Relaxed structures from a DFT study of C on In's site at the In core of the 30° Shockley partial in InP (F-43m)

They can include metastable forms and reference structures, such as a clean host or a free molecule. Learned potentials proposed many of the starting structures, and made any amorphous part.

The defect in the dipole's cell (CIn287P288, charge +1), relaxed in r2SCAN:
576
Lattice="22.3452 -20.4671 0.9988 21.172 20.4671 -0.9253 0 0 16.707" pbc="T T T"
P 13.002 9.811 -0.401
In 29.906 10.626 -0.352
P 27.509 9.773 -0.253
In 15.418 10.687 -0.295
P 15.434 13.265 -0.298
P 17.891 6.403 -0.222
P 25.136 6.371 -0.183
In 20.311 7.236 -0.183
In 27.536 7.221 -0.239
P 20.28 9.792 -0.206
In 22.695 10.632 -0.2
P 22.696 13.189 -0.167
In 25.103 14.035 -0.201
In 17.872 14.073 -0.193
P 22.806 2.968 -0.092
In 17.968 3.849 -0.144
In 25.21 3.815 -0.118
In 32.163 3.927 -0.112
P 17.936 16.635 -0.117
P 25.129 16.59 -0.121
In 20.371 17.483 -0.078
In 15.861 0.449 0.043
In 22.939 0.414 0.048
P 13.524 -0.478 0.142
P 20.531 -0.428 0.055
P 18.287 -3.832 0.21
In 20.694 -2.981 0.179
In 13.547 -3.033 0.293
In 27.966 -3 0.256
P 30.52 -7.227 0.405
P 32.943 -3.732 0.384
In 11.175 -6.572 0.478
In 32.93 -6.305 0.499
P 11.226 -4.057 0.491
P 8.738 -7.299 0.614
In 6.348 -3.011 0.735
In 35.371 -2.908 0.825
P 6.395 -0.446 0.871
In 4.063 0.469 0.989
P 42.903 -0.422 1.065
In 40.493 0.435 1.108
P 35.578 -0.374 1.244
P 4.417 3.003 1.241
In 6.869 3.835 1.306
P 6.926 6.392 1.423
In 35.944 3.928 1.508
P 9.978 -0.64 1.632
P 35.973 6.461 1.56
In 9.363 7.211 1.622
P 11.897 2.927 1.721
P 33.565 3.07 1.717
In 31.138 7.27 1.705
P 31.136 9.811 1.716
In 11.789 10.684 1.672
P 14.243 6.398 1.769
P 28.759 6.37 1.835
In 16.663 7.257 1.849
P 16.639 9.822 1.806
In 26.308 10.625 1.844
In 14.305 3.838 1.851
In 28.791 3.809 1.929
P 21.521 6.382 1.914
In 23.933 7.223 1.908
P 23.901 9.78 1.886
In 19.065 10.652 1.875
P 19.076 13.214 1.899
P 26.303 13.181 1.873
In 21.496 14.055 1.924
P 19.182 2.985 1.967
P 26.402 2.959 1.986
In 21.596 3.826 1.988
P 21.553 16.614 2.007
In 23.97 17.472 1.989
P 31.199 -0.474 2.057
P 24.158 -0.443 2.146
In 12.246 0.415 2.144
In 26.557 0.404 2.132
In 21.949 -16.614 2.238
P 16.948 -0.421 2.194
In 19.35 0.434 2.152
P 19.538 -17.48 2.283
P 22.006 -14.057 2.326
In 24.424 -13.208 2.337
In 21.989 -6.388 2.345
P 21.915 -3.834 2.275
In 17.098 -2.975 2.303
In 24.328 -2.994 2.29
In 33.46 0.592 2.349
In 17.213 -13.177 2.393
P 24.441 -10.65 2.372
P 17.2 -10.629 2.421
In 19.61 -9.784 2.374
In 26.863 -9.808 2.421
P 26.845 -7.251 2.394
P 19.576 -7.232 2.359
In 14.75 -6.405 2.443
P 14.705 -3.848 2.408
P 29.214 -3.847 2.377
In 31.635 -2.964 2.425
In 29.266 -6.4 2.473
In 9.963 -3.107 2.474
P 31.725 -10.681 2.569
In 12.38 -9.831 2.553
P 12.356 -7.281 2.6
P 34.152 -7.208 2.608
In 7.534 -6.446 2.712
In 36.582 -6.379 2.811
P 7.56 -3.894 2.772
In 7.827 0.428 2.802
P 36.642 -3.817 2.882
In 39.09 -2.994 2.993
P 2.952 -0.434 3.086
In 0.558 0.439 3.13
P 39.353 -0.445 3.209
In 36.966 0.392 3.303
P 8.143 2.928 3.376
P 37.105 2.972 3.545
In 10.598 3.73 3.749
P 10.586 6.314 3.733
In 34.771 7.284 3.667
In 32.372 3.974 3.827
P 32.35 6.5 3.79
In 13 7.224 3.84
P 13.001 9.799 3.779
In 29.929 10.639 3.829
In 27.558 7.229 3.934
P 27.526 9.784 3.92
In 15.424 10.653 3.897
P 15.445 13.219 3.911
P 15.527 2.981 3.978
P 30.034 2.958 3.99
In 17.952 3.835 4.037
P 17.881 6.396 3.953
P 25.153 6.378 3.994
In 20.303 7.235 3.994
P 20.278 9.795 3.965
In 22.695 10.639 3.975
P 22.707 13.2 4.003
In 17.872 14.054 3.997
In 25.12 14.052 3.974
P 25.185 16.614 4.05
P 22.813 2.974 4.089
In 25.213 3.821 4.074
P 17.935 16.614 4.087
In 20.359 17.47 4.109
P 20.585 -0.427 4.232
In 15.662 0.435 4.244
In 22.983 0.422 4.233
In 30.113 0.377 4.2
P 23.137 -17.473 4.321
In 25.559 -16.61 4.333
P 27.725 -0.455 4.257
In 18.327 -16.615 4.375
P 25.631 -14.054 4.43
In 20.805 -13.199 4.422
P 23.202 -7.238 4.441
P 18.313 -3.832 4.386
P 25.554 -3.845 4.395
In 20.715 -2.98 4.359
In 27.975 -3.001 4.441
P 13.222 -0.432 4.37
P 18.396 -14.056 4.463
In 28.057 -13.207 4.502
P 20.812 -10.641 4.459
P 28.089 -10.645 4.522
In 16.004 -9.789 4.523
In 23.228 -9.794 4.457
P 15.973 -7.241 4.517
In 18.376 -6.385 4.451
In 25.622 -6.4 4.471
In 13.474 -2.984 4.474
P 13.602 -10.647 4.617
In 30.516 -9.794 4.637
P 30.527 -7.222 4.579
P 32.979 -3.729 4.566
In 11.114 -6.366 4.664
In 32.944 -6.313 4.672
P 11.058 -3.774 4.684
P 8.736 -7.274 4.79
In 6.433 -3.006 4.902
In 35.446 -2.968 4.994
P 6.732 -0.444 4.992
In 4.285 0.427 5.122
In 33.589 0.633 5.147
P 42.876 -0.437 5.275
In 40.491 0.437 5.343
P 35.85 -0.466 5.445
P 4.455 2.981 5.4
In 6.893 3.818 5.46
P 6.936 6.381 5.585
In 35.965 3.911 5.651
P 35.987 6.454 5.729
In 9.366 7.212 5.79
In 11.79 10.683 5.848
P 11.844 2.891 5.929
P 33.589 3.091 5.854
In 31.145 7.282 5.91
P 31.134 9.824 5.912
In 14.274 3.806 6.041
P 14.228 6.372 5.952
P 28.764 6.382 6.017
In 16.653 7.234 6.031
P 16.64 9.798 5.997
In 26.311 10.617 6.019
P 19.189 2.99 6.14
In 28.82 3.823 6.066
P 21.525 6.386 6.088
In 23.939 7.224 6.08
P 23.901 9.781 6.06
In 19.065 10.637 6.053
P 19.086 13.197 6.08
P 26.297 13.172 6.053
In 21.503 14.048 6.099
In 23.981 17.478 6.149
P 26.427 2.966 6.165
In 21.602 3.831 6.167
P 21.568 16.608 6.178
P 16.97 -0.426 6.292
P 24.177 -0.435 6.347
P 31.491 -0.369 6.272
In 19.365 0.438 6.289
P 19.523 -17.473 6.448
In 21.934 -16.607 6.411
In 26.578 0.414 6.352
P 22.008 -14.051 6.503
In 24.423 -13.192 6.515
P 24.447 -10.635 6.548
P 19.581 -7.226 6.544
In 21.994 -6.383 6.527
P 14.707 -3.851 6.535
P 21.924 -3.828 6.461
In 17.099 -2.978 6.461
In 24.338 -2.988 6.471
In 17.217 -13.175 6.564
P 17.207 -10.625 6.606
In 19.616 -9.78 6.554
In 26.87 -9.791 6.601
P 26.863 -7.23 6.57
In 14.757 -6.404 6.603
In 29.287 -6.374 6.646
P 29.256 -3.812 6.55
In 31.676 -2.904 6.593
In 12.103 0.406 6.565
P 31.727 -10.68 6.743
In 12.374 -9.818 6.698
P 12.359 -7.273 6.695
P 34.153 -7.208 6.79
In 7.53 -6.467 6.903
In 9.925 -3.107 6.914
In 36.587 -6.397 7.005
P 7.528 -3.917 6.992
P 36.647 -3.836 7.095
In 39.085 -2.985 7.185
P 3.007 -0.427 7.181
In 7.679 0.445 7.226
In 0.615 0.441 7.258
P 39.313 -0.431 7.442
In 36.929 0.479 7.549
P 8.095 2.965 7.578
P 9.931 -0.632 7.738
P 37.123 3.026 7.727
In 34.767 7.293 7.825
In 10.564 3.75 7.945
In 32.373 3.88 7.936
P 10.576 6.33 7.911
P 32.372 6.433 7.967
In 12.995 7.23 8.018
P 13.001 9.805 7.957
In 29.916 10.616 8.022
P 17.889 6.404 8.133
In 27.553 7.213 8.115
P 20.279 9.794 8.146
P 27.515 9.768 8.102
In 15.427 10.652 8.081
P 15.453 13.219 8.104
P 15.554 2.986 8.151
P 30.015 2.996 8.171
In 17.965 3.851 8.21
P 25.146 6.374 8.173
In 20.31 7.238 8.169
In 22.694 10.634 8.151
P 22.695 13.191 8.184
In 17.884 14.048 8.173
In 25.103 14.035 8.15
P 25.128 16.591 8.232
P 22.818 2.974 8.266
In 25.228 3.818 8.251
P 17.96 16.608 8.257
In 20.39 17.47 8.287
P 20.546 -0.419 8.413
P 27.866 -0.422 8.424
In 22.957 0.421 8.416
In 15.856 0.451 8.396
In 30.278 0.46 8.368
P 23.161 -17.471 8.475
In 25.581 -16.609 8.486
In 20.701 -2.972 8.535
P 13.52 -0.477 8.496
In 18.355 -16.602 8.554
P 25.64 -14.051 8.595
P 18.407 -14.046 8.638
In 20.815 -13.191 8.601
P 20.825 -10.635 8.636
In 23.239 -9.785 8.637
P 23.218 -7.228 8.617
In 18.364 -6.377 8.629
In 25.637 -6.383 8.648
P 18.294 -3.821 8.564
P 25.58 -3.826 8.57
In 13.545 -3.032 8.648
In 28.001 -2.975 8.613
In 28.068 -13.214 8.669
P 28.093 -10.648 8.696
In 15.988 -9.783 8.697
P 15.955 -7.229 8.697
P 32.962 -3.723 8.748
P 13.578 -10.623 8.792
In 30.518 -9.793 8.812
P 30.525 -7.218 8.757
In 11.174 -6.571 8.836
In 32.939 -6.308 8.849
P 11.225 -4.055 8.847
P 8.74 -7.305 8.974
In 6.347 -3.012 9.086
In 35.413 -2.941 9.163
P 6.394 -0.447 9.224
In 4.062 0.471 9.342
P 42.976 -0.439 9.442
In 40.591 0.431 9.49
P 35.651 -0.399 9.594
P 4.416 3.005 9.592
In 6.868 3.838 9.657
In 35.963 3.925 9.83
P 6.927 6.395 9.776
P 35.987 6.462 9.893
P 9.975 -0.639 9.982
P 33.576 3.112 10.007
In 9.363 7.215 9.975
In 11.79 10.691 10.026
P 11.894 2.927 10.075
P 14.242 6.396 10.124
In 31.166 7.23 10.08
P 31.142 9.786 10.094
In 14.302 3.837 10.206
P 28.769 6.375 10.201
In 16.665 7.247 10.212
P 16.646 9.809 10.182
P 23.9 9.783 10.238
In 19.07 10.644 10.235
In 26.308 10.626 10.193
P 26.303 13.182 10.225
P 19.18 2.986 10.319
P 26.444 2.967 10.343
In 21.594 3.829 10.338
In 28.843 3.817 10.29
P 21.52 6.385 10.265
In 23.931 7.227 10.256
P 19.086 13.204 10.267
In 21.504 14.048 10.284
In 23.978 17.471 10.347
P 21.564 16.607 10.374
P 16.944 -0.42 10.546
P 24.212 -0.428 10.498
In 12.242 0.415 10.498
In 19.345 0.436 10.501
In 26.629 0.414 10.499
P 19.583 -17.479 10.602
In 21.983 -16.606 10.578
P 21.93 -3.823 10.626
In 24.345 -2.981 10.642
P 31.391 -0.389 10.555
P 22.02 -14.05 10.68
In 17.221 -13.172 10.733
In 24.436 -13.197 10.691
P 24.451 -10.639 10.727
In 19.618 -9.777 10.724
P 19.585 -7.224 10.711
P 26.861 -7.232 10.748
In 21.998 -6.378 10.697
P 29.238 -3.812 10.734
In 17.098 -2.974 10.657
P 17.209 -10.624 10.771
In 26.873 -9.792 10.776
In 14.749 -6.404 10.799
In 29.281 -6.373 10.825
P 14.705 -3.847 10.763
In 9.961 -3.105 10.828
In 31.656 -2.928 10.787
In 33.651 0.698 10.777
P 31.727 -10.675 10.922
In 12.373 -9.827 10.915
P 12.355 -7.278 10.96
P 34.149 -7.195 10.969
In 7.534 -6.445 11.066
P 7.559 -3.892 11.126
In 36.578 -6.372 11.18
In 7.826 0.431 11.154
P 36.634 -3.793 11.261
In 39.102 -3.022 11.354
P 2.974 -0.436 11.451
In 0.588 0.443 11.509
In 37.097 0.442 11.541
P 39.423 -0.474 11.589
P 8.141 2.931 11.73
P 37.234 2.993 11.821
In 34.769 7.258 11.995
In 10.597 3.733 12.103
In 32.43 3.861 12.149
P 10.587 6.318 12.086
P 13.002 9.806 12.133
P 32.376 6.404 12.172
In 13.001 7.229 12.194
In 29.926 10.642 12.178
P 15.525 2.979 12.331
P 17.883 6.39 12.312
P 25.145 6.378 12.342
In 20.304 7.231 12.348
In 27.544 7.238 12.274
P 20.282 9.791 12.324
P 27.521 9.792 12.273
In 22.697 10.637 12.329
In 15.421 10.666 12.258
P 15.443 13.239 12.276
In 25.123 14.051 12.328
P 30.056 2.949 12.37
P 22.811 2.974 12.433
In 17.951 3.83 12.391
In 25.213 3.821 12.411
P 22.712 13.197 12.362
In 17.877 14.053 12.358
P 25.19 16.614 12.408
P 17.936 16.613 12.457
In 20.362 17.469 12.469
P 20.581 -0.431 12.573
P 27.817 -0.429 12.62
In 15.658 0.433 12.597
In 22.977 0.421 12.562
P 23.146 -17.467 12.678
In 18.435 -16.587 12.698
In 25.568 -16.606 12.689
P 18.312 -3.837 12.737
P 25.567 -3.833 12.747
In 20.715 -2.983 12.708
P 13.219 -0.433 12.724
In 30.248 0.379 12.734
P 18.413 -14.038 12.809
P 25.637 -14.049 12.785
In 20.822 -13.184 12.775
P 20.819 -10.63 12.812
In 23.236 -9.784 12.812
P 23.209 -7.229 12.794
In 18.373 -6.391 12.803
In 25.63 -6.388 12.827
In 13.472 -2.984 12.829
In 27.986 -2.977 12.808
In 28.061 -13.202 12.856
P 28.093 -10.639 12.875
In 15.999 -9.802 12.871
P 15.971 -7.251 12.87
P 30.522 -7.212 12.934
P 32.903 -3.709 12.948
P 13.601 -10.671 12.969
In 30.518 -9.786 12.99
In 11.112 -6.364 13.02
In 32.935 -6.299 13.034
P 11.056 -3.773 13.039
C 34.338 1.026 12.975
P 8.734 -7.271 13.145
In 6.435 -3.002 13.256
In 35.313 -2.854 13.261
P 6.74 -0.441 13.349
In 4.297 0.43 13.486
P 42.876 -0.436 13.64
P 35.521 -0.119 13.618
In 40.498 0.458 13.732
P 33.857 2.486 13.812
P 4.455 2.985 13.761
In 6.894 3.822 13.816
P 6.939 6.385 13.939
In 36.101 3.826 13.955
P 35.949 6.37 14.063
In 9.369 7.219 14.143
In 31.122 7.268 14.219
In 11.795 10.698 14.2
P 11.845 2.893 14.283
P 14.229 6.374 14.305
P 16.642 9.803 14.349
P 31.132 9.81 14.258
In 14.275 3.807 14.394
In 28.794 3.847 14.39
P 21.522 6.381 14.441
P 28.74 6.396 14.366
In 16.653 7.237 14.386
In 23.933 7.223 14.43
P 23.898 9.779 14.415
In 19.068 10.639 14.409
In 26.305 10.62 14.37
P 19.089 13.199 14.439
P 26.297 13.174 14.409
P 19.187 2.983 14.492
P 26.411 2.962 14.505
In 21.599 3.826 14.513
In 21.506 14.049 14.454
P 21.57 16.609 14.536
In 23.983 17.479 14.504
P 16.966 -0.431 14.642
In 19.362 0.432 14.635
P 24.142 -0.445 14.677
P 31.702 -0.268 14.727
In 26.537 0.401 14.655
P 19.541 -17.457 14.814
In 21.956 -16.602 14.776
P 21.914 -3.839 14.811
In 17.097 -2.984 14.812
In 24.328 -2.996 14.819
P 22.011 -14.046 14.86
In 17.196 -13.216 14.911
In 24.427 -13.191 14.871
P 24.447 -10.635 14.902
In 19.6 -9.799 14.906
P 19.57 -7.243 14.896
P 26.861 -7.234 14.925
In 21.983 -6.394 14.878
P 14.705 -3.858 14.888
P 29.245 -3.815 14.912
In 12.105 0.407 14.92
P 17.188 -10.66 14.955
In 12.372 -9.833 15.045
In 26.87 -9.792 14.955
P 12.357 -7.286 15.047
In 14.754 -6.413 14.955
In 29.283 -6.37 15.006
In 31.621 -2.781 14.983
P 31.731 -10.672 15.095
P 34.149 -7.188 15.141
In 7.527 -6.459 15.254
In 36.556 -6.291 15.319
P 7.528 -3.911 15.347
In 9.926 -3.104 15.268
P 36.576 -3.683 15.379
In 39.054 -2.944 15.523
P 3.004 -0.426 15.538
In 0.611 0.441 15.624
In 7.685 0.448 15.583
P 39.162 -0.383 15.743
In 36.742 0.541 15.869
P 8.098 2.967 15.933
P 9.934 -0.631 16.095
P 37.129 3.054 16.117
In 34.782 7.252 16.178
In 10.567 3.754 16.298
P 10.579 6.334 16.264
P 32.362 6.418 16.276
In 12.998 7.235 16.369
P 29.904 2.91 16.497
P 15.556 2.984 16.504
In 30.137 0.317 16.577
P 23.154 -17.471 16.848
In 25.577 -16.61 16.849
P 27.725 -0.457 16.754
In 18.373 -16.591 16.924
P 25.55 -3.849 16.924
P 25.638 -14.054 16.951
P 18.395 -14.041 16.996
In 20.808 -13.192 16.954
In 28.067 -13.218 17.023
P 28.091 -10.654 17.049
P 20.814 -10.639 16.99
In 15.98 -9.802 17.048
In 23.23 -9.795 16.989
P 15.948 -7.246 17.049
P 23.203 -7.241 16.971
In 18.356 -6.389 16.981
In 25.621 -6.402 17
P 13.571 -10.659 17.136
In 30.516 -9.798 17.166
